According to transition-state theory on r²SCAN-D4//PBE0-D3(BJ) with Lindemann falloff, the gas-phase reaction AlH(CH3)I → Al(CH3) + HI (remark: the same calculation in ωB97M-V missed its lab check on main-group rates; the saddle lies below the separated products) has a base-10 logarithm of the reaction rate constant in s⁻¹ at 300 °C in N₂ at 100 Pa of -9.7.

According to HSE06, B on Ge's site next to a vacancy of Ge in diamond-cubic Ge (Fd-3m) (at the measured lattice, charge 0, spin 1/2, about Cs symmetry, nucleus: Ge with 3 Ge at 2.45 to 2.47 Å, with the most spin) (remark: sensitive to the k-mesh) has a N↑ − N↓ in the atom's Voronoi cell of 0.434 electrons, a site-projected net spin of s character (PAW sphere) of 0.052 electrons, a l = 1 component of the spin population in the atom's PAW sphere of 0.189 electrons and a d-orbital spin population in the atom's PAW sphere of -0.001 electrons.

According to HSE06 on r²SCAN geometries, one additional Cu atom in an amorphous borosilicate network with four B atoms per 15 Si atoms (lowest-energy site per supercell, averaged over supercells) (remark: not checked against measurements; the glass is a bond-switching model) has a (+/2+) level relative to the valence band maximum of 0.76 eV, a (0/+) level relative to the valence band maximum of 5.59 eV and a (-/0) level relative to the valence band maximum of 5.67 eV.

According to r²SCAN on r²SCAN+rVV10 geometries, a Mg atom (in C5H5Mg; bonded to 3 C, and to 3 O of the surface) of reacted MgCp2 (split into C5H5Mg (on O and Zn) and C5H5 (on In)) on bare amorphous InGaZnO4 (coverage 0.86 per nm²) (remark: one small patch, and a learned potential made the glass; other products may be lower) has a Bader atomic charge q(Mg) in the electronic ground state of 1.66 e, a q_Bader(Mg) with the core hole (hole charge included) of 2.20 e and a Bader electrons gained by the adsorbate upon core-hole creation (overestimates the charge transfer) of 0.21.

According to transition-state theory on rev-vdW-DF2//r²SCAN+rVV10, the reaction O-H* + WF6 → O-WF5* + HF on amorphous SiO2 with 4.1 OH per nm² (1.45 nm² cell, gas at 10 Pa) (remark: this method missed its lab check on sticking probabilities; one patch of a glass that a learned potential made; the slab has a lower form) has an activation energy for reaction out of the adsorbed state from the Arrhenius equation at 250 °C of 0.54 eV, a log10 of the surface reaction rate constant relative to the adsorbed state, k in s⁻¹, T = 250 °C of 5.3, a base-10 logarithm of the reverse rate coefficient in s⁻¹ at 250 °C of 12.2 and a log10 of the reactive sticking coefficient at 250 °C of -7.2.

According to PW6B95-D3(BJ)//ωB97X-D3(BJ), the MoOCl₄···BH₃ reactant complex on the gas-phase addition pathway to MoH(BH₂O)Cl₄ (2S+1 = 1) (remark: not checked against measurements) has a ΔH(298 K) relative to separated reactants of -45.0 kJ/mol.

At the PBEsol level, orthorhombic CuMg₂ (Fddd, #70) (structure optimized with r2SCAN, axes chosen so that c > b > a) shows a ρ₀λ product along a (constant mean free path approximation) of 11.5 ×10⁻¹⁶ Ω m², a b-axis ρ₀λ figure of merit in the constant-mean-free-path approximation of 12.9 ×10⁻¹⁶ Ω m², a product of bulk resistivity and electron mean free path for current along c, with constant mean free path of 15.9 ×10⁻¹⁶ Ω m² and a ρλ (constant λ, from direction-averaged σ) of 13.2 ×10⁻¹⁶ Ω m².

At the r²SCAN+rVV10 level, the reaction C3H8(g) → CH(CH3)2* + H* (dissociative adsorption) at two neighbouring atoms of a step's edge (bare Si and bare Si) on otherwise H-terminated 4H-SiC(0001̄) with bilayer steps (A = 2.62 nm² per surface cell) (remark: this method missed its lab check on barriers; a spin crossing wasn't calculated; a structure isn't fully relaxed; its electronic state is in doubt) shows an apparent activation energy (TS relative to the separated reactants) of 0.70 eV.

According to CCSD(T)//ωB97X-D3(BJ), the gas-phase ligand-exchange reaction RhCl(CO)₂ + Al(C₂H₅)₃ → Rh(C₂H₅)(CO)₂ + Al(C₂H₅)₂Cl (remark: not checked against measurements) has a 298 K reaction enthalpy of -112.8 kJ/mol.

According to RPBE-D3//r²SCAN+rVV10, BMe3 adsorbed on Si0.5Ge0.5(100)-(2×1), with one H on each dimer atom (molecular adsorption, coverage 0.82 nm⁻²) (remark: not checked against measurements; one random arrangement of the alloy) has an adsorbate binding energy Eb (more negative = stronger binding) of -0.27 eV.

At the DD-RSH-CAM level, the point defect Agᵢ in alpha-alumina (R3̄c, #167) (remark: a lower state may be missing; the guest may have taken a host atom's site; the carriers may be the host's own; less sure for a partly filled d or f shell; a charge may not be stable; the host's gap may be too wide; this method missed its lab check) shows a (3+/4+) level relative to the valence band maximum of 0.88 eV and a (3+/4+) level's depth below the conduction band minimum of 9.10 eV.

According to r2SCAN, an N dangling bond (backed by three Ga) with added H near the interface of SiO2 on the polar faces of Al0.25Ga0.75N (interface 2 (SiO₂ on N-polar Al₀.₂₅Ga₀.₇₅N(0001̄)), 1.1 Å into the Al₀.₂₅Ga₀.₇₅N) (remark: one site in one model; this method missed its lab check) has a N–H separation at charge state 0 of 1.027 angstrom, a harmonic N-H stretching-mode wavenumber (q = 0) of 3336 cm^-1, an anharmonic N-H stretch vibration wavenumber, q = 0 of 3171 cm^-1, a harmonic vibrational frequency of the N-D stretch, charge 0 of 2437 cm^-1 and an anharmonic N-D LVM wavenumber, q = 0 of 2349 cm^-1.

At the r²SCAN+rVV10 level, the reaction SiCl2(g) + H* → SiHCl2* (insertion in a surface bond) at a surface Si atom on Si(001)-(2×1)-H surface with the in-plane lattice strained +3.0% from its unstrained value (A = 2.51 nm² per surface cell) shows a TS distance between the two Si atoms that become bonded of 2.34 angstrom, a transition-state interatomic distance of the Si–H bond made in the reaction of 1.64 angstrom, a transition-state interatomic distance of the Si–H bond broken in the reaction of 1.93 angstrom and a lower bound on the imaginary frequency of the transition state of 436 cm^-1.

At the ωB97M-V//ωB97X-D3(BJ) level, the gas-phase ion-pair formation e⁻ + TiH4 → TiH3⁺ (rearranged) + H⁻ + e⁻ (remark: not checked against measurements) shows a thermochemical onset at 0 K of 8.56 eV.

According to HSE06 on r²SCAN+rVV10 geometries, layered hexagonal (held flat) GaN with Gd on 41.7% of the cation sites (stress-free, one quasi-random Ga28Gd20N48 cell) (remark: not checked against measurements) has a total energy relative to the wurtzite structure of 200.0 meV per formula unit.

At the r²SCAN+rVV10 level, a regular Si-O bond near the interface of orthorhombic Hf0.5Zr0.5O2(100) on amorphous SiO2 (0.6 Å into the amorphous SiO2 from interface 1, total charge 0, reaction: among the atoms of Si-O + HF, a step that breaks Hf-O, Hf-O, Si-O, Si-F and O-H and forms Hf-O, Hf-O, Si-F, Si-O and O-H) (remark: one path at one site in one model; a more direct path may be much lower; may include a change elsewhere in the stack; more than one step, with one saddle converged; not checked against measurements) shows a forward activation energy of 2.10 eV and an activation energy for the reverse reaction, Ea,r of 0.13 eV.